Relaxed structures from a DFT study of Sn on Ga's site at the Ga core of the Lomer edge dislocation in GaAs (F-43m)

They can include metastable forms and reference structures, such as a clean host or a free molecule. Learned potentials proposed many of the starting structures, and made any amorphous part.

The defect in the dipole's cell (As280Ga279Sn, net moment 1 μB), relaxed in r2SCAN:
560
Lattice="19.9079 -20.1493 -2.0116 19.9108 20.1493 1.9971 0 0 16.0337" pbc="T T T"
Ga 19.936 -18.005 -0.008
As 22.029 -16.564 -0.008
As 18.072 -16.501 -0.007
Ga 24.424 -12.282 -0.004
Ga 20.44 -12.244 -0.007
Ga 16.543 -12.141 -0.007
Ga 12.63 -11.98 -0.005
As 26.498 -10.875 -0.006
As 18.53 -10.752 -0.007
As 22.453 -10.806 -0.008
As 10.615 -10.673 -0.004
As 14.637 -10.677 -0.006
Ga 8.632 -6.676 -0.003
Ga 12.598 -6.676 -0.005
Ga 16.501 -6.565 -0.006
Ga 20.376 -6.476 -0.008
Ga 24.388 -6.464 -0.009
Ga 28.479 -6.378 -0.009
Ga 32.571 -6.378 -0.01
As 10.614 -5.363 -0.004
As 6.725 -5.226 -0.003
As 14.505 -5.226 -0.005
As 18.361 -5.041 -0.007
As 22.325 -5.027 -0.009
As 26.365 -4.974 -0.009
As 34.685 -4.974 -0.013
As 30.525 -4.862 -0.011
Ga 9.398 -1.247 -0.004
Ga 11.833 -1.247 -0.004
Ga 5.527 -0.84 -0.002
Ga 15.703 -0.839 -0.006
Ga 1.524 -0.747 -0.001
Ga 19.707 -0.747 -0.008
Ga 23.739 -0.699 -0.008
Ga 37.311 -0.698 -0.015
Ga 27.809 -0.622 -0.011
Ga 33.24 -0.622 -0.012
As 19.546 -19.404 1.997
Ga 18.293 -15.089 1.997
Ga 22.25 -15.142 1.996
As 20.329 -13.665 1.997
As 24.339 -13.736 1.997
As 16.474 -13.517 1.998
Ga 18.532 -9.359 1.998
Ga 22.459 -9.361 1.997
Ga 26.499 -9.387 2.001
Ga 30.525 -9.389 2.003
Ga 10.615 -9.332 2
Ga 14.627 -9.333 1.999
As 8.606 -8.017 2.001
As 12.623 -8.016 1.999
As 16.578 -7.933 1.998
As 20.473 -7.899 1.997
As 24.466 -7.924 1.997
As 28.508 -7.877 1.995
Ga 10.615 -4.032 2.001
Ga 6.841 -3.867 2.001
Ga 14.39 -3.867 1.999
Ga 18.172 -3.631 1.998
Ga 22.141 -3.596 1.996
Ga 26.232 -3.516 1.996
Ga 34.818 -3.516 1.991
Ga 30.525 -3.362 1.994
As 8.789 -2.515 2.001
As 12.441 -2.516 2.001
As 5.111 -2.224 2.005
As 16.119 -2.223 2.001
As 20.056 -2.15 1.997
As 24.066 -2.118 1.997
As 36.984 -2.117 1.989
As 28.224 -2.016 1.994
As 32.825 -2.016 1.992
Ga 8.102 1.871 2.011
Ga 13.126 1.873 2.009
Ga 4.025 2.088 2.006
Ga 17.207 2.089 1.999
Ga 21.204 2.144 1.998
Ga 25.123 2.21 1.995
Ga 35.928 2.211 1.991
Ga 28.792 2.677 1.995
Ga 32.258 2.677 1.991
As 6.211 3.468 2.011
As 15.02 3.467 2.008
As 19.111 3.584 2
As 23.067 3.648 1.996
As 26.77 3.933 1.995
As 34.28 3.932 1.991
As 30.525 4.275 1.993
Ga 8.592 7.757 2.044
Ga 12.641 7.757 2.043
Ga 16.717 7.866 2.005
Ga 20.701 7.906 1.997
Ga 24.597 8.008 1.996
Ga 28.511 8.169 1.994
As 10.617 9.255 2.005
As 14.643 9.274 2.005
As 18.688 9.343 1.998
As 22.61 9.398 1.996
As 26.503 9.471 1.995
Ga 24.64 13.585 1.995
Ga 16.754 13.686 1.999
Ga 20.765 13.673 1.997
As 18.816 15.122 1.998
As 22.78 15.108 1.996
As 10.616 3.014 2.108
Ga 19.942 -18.003 4
As 22.038 -16.565 4
As 18.076 -16.501 4.001
Ga 24.429 -12.281 4.001
Ga 20.442 -12.244 4.001
Ga 16.544 -12.141 4.002
Ga 12.63 -11.98 4.003
As 26.508 -10.885 3.999
As 18.531 -10.752 4.001
As 22.455 -10.807 4
As 10.615 -10.674 4.004
As 14.637 -10.678 4.003
Ga 8.632 -6.676 4.005
Ga 12.598 -6.676 4.003
Ga 16.5 -6.565 4.003
Ga 20.375 -6.475 4.001
Ga 24.387 -6.463 4.001
Ga 28.478 -6.378 4
Ga 32.572 -6.378 3.999
As 10.614 -5.363 4.005
As 6.726 -5.225 4.006
As 14.504 -5.226 4.004
As 18.36 -5.04 4.003
As 22.324 -5.026 4.001
As 26.364 -4.974 4
As 34.685 -4.974 3.996
As 30.525 -4.861 3.998
Ga 9.398 -1.243 4.004
Ga 11.833 -1.243 4.005
Ga 5.532 -0.836 4.011
Ga 15.698 -0.835 4.007
Ga 1.527 -0.745 4.009
Ga 19.704 -0.745 4.002
Ga 23.738 -0.698 4.001
Ga 37.312 -0.697 3.994
Ga 27.808 -0.622 3.998
Ga 33.241 -0.621 3.997
As 7.733 0.512 4.023
As 13.497 0.513 4.02
As 3.666 0.69 4.011
As 17.564 0.691 4.005
As 21.594 0.745 4.002
As 25.62 0.829 4
As 35.432 0.83 3.995
As 29.281 1.34 3.999
As 31.768 1.34 3.996
Ga 10.617 4.65 4.044
Ga 6.391 4.914 4.015
Ga 14.842 4.913 4.012
Ga 18.891 5.007 4.004
Ga 22.847 5.06 4.001
Ga 26.68 5.304 3.999
Ga 34.371 5.304 3.995
Ga 30.526 5.574 3.997
As 8.576 6.214 4.013
As 12.657 6.214 4.012
As 16.802 6.413 4.006
As 20.811 6.485 4.001
As 24.665 6.632 4
As 28.516 6.836 3.998
As 32.534 6.837 3.996
Ga 14.643 10.763 4.012
Ga 18.682 10.788 4.003
Ga 22.609 10.791 4.001
Ga 26.514 10.816 3.999
As 16.675 12.226 4.005
As 24.562 12.217 3.999
As 12.634 12.272 4.006
As 20.668 12.25 4.002
Ga 22.969 16.518 4.001
Ga 19.001 16.554 4.002
As 21.085 17.999 4.002
As 19.548 -19.403 6.004
Ga 18.295 -15.089 6.005
Ga 22.253 -15.14 6.003
As 20.33 -13.665 6.005
As 24.342 -13.737 6.002
As 16.475 -13.517 6.006
Ga 18.532 -9.359 6.005
Ga 22.46 -9.361 6.004
Ga 26.503 -9.393 6.002
Ga 30.525 -9.394 6.002
Ga 10.615 -9.333 6.008
Ga 14.627 -9.333 6.007
As 8.606 -8.017 6.009
As 12.624 -8.017 6.007
As 16.578 -7.933 6.007
As 20.473 -7.899 6.005
As 24.468 -7.926 6.003
As 28.509 -7.879 6.002
Ga 10.615 -4.031 6.009
Ga 6.843 -3.865 6.009
Ga 14.389 -3.865 6.008
Ga 18.17 -3.629 6.007
Ga 22.139 -3.594 6.004
Ga 26.231 -3.515 6.004
Ga 34.819 -3.515 5.999
Ga 30.525 -3.361 6.001
As 8.79 -2.513 6.009
As 12.44 -2.515 6.01
As 5.113 -2.222 6.015
As 16.117 -2.221 6.011
As 20.054 -2.149 6.006
As 24.065 -2.117 6.005
As 36.985 -2.116 5.998
As 28.223 -2.015 6.002
As 32.826 -2.015 6.001
Ga 8.171 1.911 6.016
Ga 13.061 1.911 6.013
Ga 4.043 2.097 6.013
Ga 17.189 2.097 6.006
Ga 21.198 2.146 6.006
Ga 25.121 2.211 6.004
Ga 35.93 2.211 5.999
Ga 28.791 2.677 6.003
Ga 32.258 2.677 6
As 10.616 3.1 6.02
As 6.233 3.468 6.013
As 14.999 3.468 6.01
As 19.102 3.584 6.008
As 23.064 3.648 6.005
As 26.769 3.933 6.003
As 34.281 3.932 6
As 30.525 4.275 6.001
Ga 8.599 7.727 6.017
Ga 12.634 7.728 6.016
Ga 16.712 7.868 6.01
Ga 20.699 7.906 6.006
Ga 24.596 8.008 6.004
Ga 28.511 8.169 6.002
As 10.616 9.245 6.011
As 14.633 9.264 6.01
As 18.686 9.342 6.006
As 22.609 9.398 6.005
As 26.503 9.471 6.003
Ga 24.641 13.585 6.004
Ga 16.755 13.687 6.009
Ga 20.766 13.674 6.006
As 18.817 15.123 6.007
As 22.781 15.109 6.006
Ga 19.942 -18.003 8.008
As 22.038 -16.565 8.006
As 18.076 -16.501 8.009
Ga 24.429 -12.281 8.004
Ga 20.442 -12.244 8.009
Ga 16.544 -12.141 8.01
Ga 12.63 -11.98 8.012
As 26.508 -10.885 8.005
As 18.531 -10.752 8.01
As 22.455 -10.807 8.008
As 10.615 -10.674 8.013
As 14.637 -10.678 8.011
Ga 8.632 -6.677 8.013
Ga 12.598 -6.676 8.011
Ga 16.5 -6.565 8.011
Ga 20.375 -6.476 8.008
Ga 24.387 -6.463 8.005
Ga 28.478 -6.378 8.004
Ga 32.572 -6.379 8.003
As 10.615 -5.364 8.012
As 6.726 -5.225 8.013
As 14.504 -5.226 8.011
As 18.36 -5.041 8.01
As 22.324 -5.027 8.008
As 26.364 -4.974 8.007
As 34.685 -4.974 8.003
As 30.525 -4.862 8.005
Ga 9.399 -1.239 8.012
Ga 11.833 -1.239 8.013
Ga 5.544 -0.826 8.015
Ga 15.687 -0.825 8.011
Ga 1.531 -0.743 8.016
Ga 19.7 -0.743 8.009
Ga 23.736 -0.697 8.009
Ga 37.314 -0.696 8.002
Ga 27.808 -0.622 8.006
Ga 33.241 -0.621 8.005
As 7.745 0.525 8.014
As 13.485 0.525 8.011
As 3.672 0.694 8.016
As 17.559 0.694 8.009
As 21.591 0.746 8.01
As 25.618 0.829 8.008
As 35.433 0.83 8.003
As 29.281 1.34 8.007
As 31.769 1.34 8.004
Ga 10.616 4.639 8.013
Ga 6.398 4.915 8.014
Ga 14.835 4.915 8.011
Ga 18.888 5.009 8.011
Ga 22.846 5.06 8.009
Ga 26.679 5.304 8.008
Ga 34.371 5.304 8.004
Ga 30.526 5.574 8.006
As 8.58 6.213 8.014
As 12.652 6.213 8.012
As 16.798 6.412 8.012
As 20.81 6.484 8.009
As 24.665 6.632 8.008
As 28.516 6.836 8.006
As 32.535 6.836 8.005
Ga 14.639 10.757 8.013
Ga 18.681 10.788 8.01
Ga 22.609 10.791 8.009
Ga 26.514 10.816 8.007
As 16.673 12.223 8.011
As 20.667 12.25 8.01
As 24.562 12.217 8.008
As 12.633 12.27 8.013
Ga 22.971 16.52 8.01
Ga 19.003 16.555 8.011
As 21.087 18.001 8.01
As 19.546 -19.404 10.012
Ga 18.293 -15.089 10.014
Ga 22.25 -15.142 10.01
As 20.329 -13.665 10.013
As 24.339 -13.736 10.008
As 16.474 -13.517 10.014
Ga 18.531 -9.359 10.013
Ga 22.459 -9.361 10.011
Ga 26.499 -9.387 10.002
Ga 30.525 -9.389 10
Ga 10.615 -9.333 10.017
Ga 14.627 -9.333 10.015
As 8.606 -8.017 10.018
As 12.623 -8.017 10.016
As 16.578 -7.933 10.015
As 20.473 -7.899 10.013
As 24.466 -7.924 10.01
As 28.508 -7.877 10.008
Ga 10.615 -4.032 10.016
Ga 6.843 -3.865 10.018
Ga 14.389 -3.866 10.016
Ga 18.17 -3.629 10.013
Ga 22.14 -3.595 10.012
Ga 26.231 -3.516 10.011
Ga 34.819 -3.515 10.007
Ga 30.525 -3.362 10.009
As 8.79 -2.514 10.015
As 12.441 -2.515 10.016
As 5.113 -2.222 10.015
As 16.117 -2.221 10.011
As 20.055 -2.149 10.012
As 24.065 -2.118 10.013
As 36.984 -2.117 10.006
As 28.223 -2.016 10.01
As 32.826 -2.015 10.009
Ga 8.171 1.911 10.012
Ga 13.062 1.911 10.01
Ga 4.043 2.097 10.019
Ga 17.189 2.097 10.012
Ga 21.198 2.146 10.014
Ga 25.121 2.211 10.012
Ga 35.93 2.212 10.007
Ga 28.791 2.677 10.011
Ga 32.258 2.677 10.008
As 10.616 3.099 10.006
As 6.233 3.468 10.016
As 14.998 3.468 10.013
As 19.102 3.584 10.014
As 23.064 3.648 10.013
As 26.769 3.933 10.012
As 34.281 3.932 10.008
As 30.525 4.275 10.01
Ga 8.599 7.728 10.01
Ga 12.634 7.727 10.009
Ga 16.712 7.867 10.013
Ga 20.699 7.906 10.013
Ga 24.596 8.008 10.012
Ga 28.511 8.169 10.011
As 10.616 9.244 10.015
As 14.633 9.264 10.016
As 18.686 9.342 10.014
As 22.609 9.398 10.013
As 26.503 9.471 10.011
Ga 24.641 13.585 10.011
Ga 16.755 13.687 10.014
Ga 20.766 13.673 10.014
As 18.817 15.123 10.014
As 22.78 15.108 10.013
Ga 19.936 -18.005 12.016
As 22.03 -16.564 12.014
As 18.073 -16.501 12.018
Ga 24.424 -12.282 12.009
Ga 20.44 -12.244 12.017
Ga 16.543 -12.141 12.018
Ga 12.63 -11.98 12.02
As 26.498 -10.876 12.009
As 18.53 -10.752 12.018
As 22.453 -10.806 12.016
As 10.615 -10.674 12.021
As 14.637 -10.678 12.019
Ga 8.632 -6.676 12.022
Ga 12.598 -6.676 12.02
Ga 16.501 -6.565 12.019
Ga 20.375 -6.476 12.017
Ga 24.388 -6.464 12.015
Ga 28.479 -6.378 12.012
Ga 32.571 -6.378 12.011
As 10.614 -5.363 12.02
As 6.725 -5.226 12.021
As 14.505 -5.226 12.019
As 18.36 -5.041 12.017
As 22.324 -5.027 12.016
As 26.365 -4.974 12.016
As 34.685 -4.974 12.011
As 30.525 -4.862 12.013
Ga 9.398 -1.243 12.02
Ga 11.833 -1.243 12.02
Ga 5.533 -0.835 12.019
Ga 15.698 -0.835 12.015
Ga 1.527 -0.745 12.023
Ga 19.705 -0.745 12.017
Ga 23.738 -0.698 12.017
Ga 37.312 -0.697 12.01
Ga 27.808 -0.622 12.014
Ga 33.241 -0.621 12.013
As 7.734 0.512 12.005
As 13.497 0.512 12.003
As 3.666 0.69 12.021
As 17.564 0.691 12.014
As 21.594 0.745 12.017
As 25.62 0.829 12.016
As 35.432 0.83 12.011
As 29.281 1.34 12.015
As 31.768 1.34 12.012
Ga 10.616 4.65 11.98
Ga 6.391 4.914 12.014
Ga 14.842 4.914 12.011
Ga 18.891 5.007 12.018
Ga 22.847 5.06 12.017
Ga 26.68 5.304 12.016
Ga 34.371 5.304 12.012
Ga 30.525 5.574 12.014
As 8.576 6.214 12.014
As 12.656 6.214 12.013
As 16.802 6.412 12.017
As 20.811 6.485 12.017
As 24.665 6.632 12.016
As 28.516 6.836 12.015
As 32.534 6.837 12.013
Ga 14.642 10.762 12.013
Ga 18.682 10.787 12.017
Ga 22.609 10.791 12.017
Ga 26.514 10.816 12.016
As 16.675 12.225 12.018
As 20.667 12.25 12.017
As 24.563 12.217 12.016
As 12.634 12.272 12.019
Ga 22.971 16.52 12.016
Ga 19.002 16.554 12.018
As 21.086 18 12.017
As 10.616 3.017 13.919
As 19.544 -19.404 14.021
Ga 18.29 -15.09 14.022
Ga 22.239 -15.144 14.02
As 20.323 -13.663 14.022
As 24.323 -13.73 14.019
As 16.472 -13.517 14.023
Ga 18.532 -9.359 14.022
Ga 22.459 -9.362 14.021
Ga 26.503 -9.388 14.018
Ga 30.525 -9.387 14.018
Ga 10.615 -9.332 14.025
Ga 14.627 -9.333 14.024
As 8.606 -8.017 14.026
As 12.623 -8.016 14.024
As 16.579 -7.933 14.023
As 20.473 -7.899 14.021
As 24.467 -7.925 14.02
As 28.508 -7.877 14.019
Ga 10.615 -4.032 14.024
Ga 6.841 -3.867 14.026
Ga 14.39 -3.867 14.024
Ga 18.172 -3.631 14.022
Ga 22.141 -3.596 14.02
Ga 26.232 -3.516 14.02
Ga 34.818 -3.516 14.016
Ga 30.525 -3.362 14.018
As 8.789 -2.515 14.024
As 12.441 -2.516 14.024
As 5.111 -2.224 14.024
As 16.119 -2.223 14.02
As 20.056 -2.15 14.021
As 24.066 -2.118 14.022
As 36.984 -2.117 14.014
As 28.224 -2.016 14.019
As 32.825 -2.016 14.017
Ga 8.107 1.873 14.015
Ga 13.124 1.874 14.013
Ga 4.025 2.088 14.026
Ga 17.206 2.088 14.02
Ga 21.204 2.144 14.022
Ga 25.123 2.21 14.02
Ga 35.928 2.211 14.016
Ga 28.792 2.677 14.02
Ga 32.258 2.677 14.016
As 6.212 3.467 14.017
As 15.02 3.466 14.014
As 19.111 3.584 14.022
As 23.067 3.648 14.021
As 26.77 3.933 14.02
As 34.28 3.932 14.016
As 30.525 4.275 14.018
Ga 8.592 7.756 13.984
Ga 12.641 7.756 13.982
Ga 16.717 7.866 14.018
Ga 20.701 7.906 14.021
Ga 24.597 8.008 14.021
Ga 28.511 8.169 14.019
As 10.616 9.254 14.021
As 14.643 9.273 14.02
As 18.688 9.343 14.022
As 22.61 9.398 14.021
As 26.503 9.471 14.02
Ga 24.641 13.585 14.02
Ga 16.754 13.686 14.023
Ga 20.765 13.673 14.022
As 18.817 15.123 14.022
As 22.78 15.108 14.02
As 7.731 0.506 16.029
As 13.499 0.507 16.028
As 3.664 0.689 16.033
As 17.567 0.689 16.026
As 21.595 0.744 16.027
As 25.62 0.829 16.025
As 35.431 0.83 16.02
As 29.281 1.34 16.024
As 31.768 1.34 16.021
Sn 10.617 4.634 16.032
Ga 6.339 4.887 16.03
Ga 14.893 4.887 16.028
Ga 18.902 5.005 16.028
Ga 22.851 5.059 16.025
Ga 26.681 5.304 16.024
Ga 34.369 5.304 16.02
Ga 30.525 5.574 16.022
As 8.477 6.288 16.031
As 12.756 6.289 16.029
As 16.818 6.419 16.029
As 20.817 6.486 16.026
As 24.667 6.633 16.025
As 28.517 6.837 16.023
As 32.534 6.837 16.021
Ga 14.639 10.761 16.03
Ga 18.682 10.787 16.027
Ga 22.609 10.791 16.025
Ga 26.514 10.816 16.024
As 16.673 12.224 16.028
As 24.562 12.217 16.024
As 12.633 12.272 16.029
As 20.667 12.25 16.026
Ga 22.969 16.518 16.025
Ga 19.001 16.554 16.027
As 21.085 17.999 16.025
